Simulation summary

crystal & system & theory & net Bader charge on the adsorbate [e] & work function change on adsorption (one adsorbate per 1.58 nm²) [eV] & highest harmonic wavenumber of the adsorbate [cm-1] \\
\hline
acac adsorbed on Si-terminated MnP-type RhSi(011) (axes b < a < c) & acac: acetylacetonate & rev-vdW-DF2 & -1.58 & -0.21 & 3047 \\